[HSE] CaRhNiGe2 (I-4m2) (remark: without LO-TO splitting): highest phonon wavenumber at q = 0 (without LO–TO splitting) = 266 cm⁻¹
[GGA-PBEsol] cubic RhCu (Pm-3m, #221) (remark: without LO-TO splitting): highest phonon wavenumber at q = 0 (without LO–TO splitting) = 249 cm⁻¹
[HSE03] RhPtAl2 (Cmmm), on the lattice of RhNiAl2 (remark: doubtful: it relaxed to a cell whose proportions differ from the given one's by over 8%; without LO-TO splitting): highest phonon wavenumber at q = 0 (without LO–TO splitting) = 392 cm⁻¹
[r²SCAN] orthorhombic MgCdInBi (Pmmm, #47), under uniaxial strain of -2.4% in the [001] direction (remark: without LO-TO splitting): highest phonon wavenumber at q = 0 (without LO–TO splitting) = 168 cm⁻¹
[SevenNet-0 (machine-learned potential)] orthorhombic CsInBr3 (Imm2, #44) (remark: without LO-TO splitting): highest phonon wavenumber at q = 0 (without LO–TO splitting) = 221 cm⁻¹
[r²SCAN] tetragonal BaSr3Ni4Si4 (I4mm, #107) (remark: without LO-TO splitting): highest phonon wavenumber at q = 0 (without LO–TO splitting) = 359 cm⁻¹
[AM05] cubic TiNiCuAl (F-43m, #216) (remark: without LO-TO splitting): highest phonon wavenumber at q = 0 (without LO–TO splitting) = 316 cm⁻¹
[Stillinger-Weber (force field)] Hg3SSeTe (P3m1) (remark: without LO-TO splitting): highest phonon wavenumber at q = 0 (without LO–TO splitting) = 330 cm⁻¹
[r²SCAN] tetragonal ordered Mg0.2Cd0.8Se (I-4m2, #119) (remark: without LO-TO splitting): highest phonon wavenumber at q = 0 (without LO–TO splitting) = 299 cm⁻¹
[r²SCAN] LiGeSb (P63mc) (remark: without LO-TO splitting): highest phonon wavenumber at q = 0 (without LO–TO splitting) = 296 cm⁻¹
[SevenNet-l3i5 (machine-learned potential)] trigonal Nb2Fe (P-3m1, #164), pressure: 2.5 GPa (remark: doubtful: it relaxed to a cell whose proportions differ from the given one's by over 8%; without LO-TO splitting): highest phonon wavenumber at q = 0 (without LO–TO splitting) = 347 cm⁻¹
[PET-MAD-S 1.6 (machine-learned potential)] monoclinic Ga3AlN3As (Pm, #6), constrained to the In3AlN3As lattice (remark: without LO-TO splitting): highest phonon wavenumber at q = 0 (without LO–TO splitting) = 633 cm⁻¹
[r²SCAN] InGa3Al2P6 (Pmm2) (remark: without LO-TO splitting): highest phonon wavenumber at q = 0 (without LO–TO splitting) = 452 cm⁻¹
[GGA-PBEsol] rhombohedral Cd2HfSnO6 (R3, #146), ε_biax = +3% in the (0001) plane (remark: without LO-TO splitting): highest phonon wavenumber at q = 0 (without LO–TO splitting) = 692 cm⁻¹
[r²SCAN] orthorhombic ordered Cs0.75Rb0.25Br (Cmmm, #65), uniaxial ε_[001] = +3%, ε_⊥ = 0 (remark: without LO-TO splitting): highest phonon wavenumber at q = 0 (without LO–TO splitting) = 85 cm⁻¹
[rVV10] trigonal HfSTe (P3m1, #156) (remark: without LO-TO splitting): highest phonon wavenumber at q = 0 (without LO–TO splitting) = 284 cm⁻¹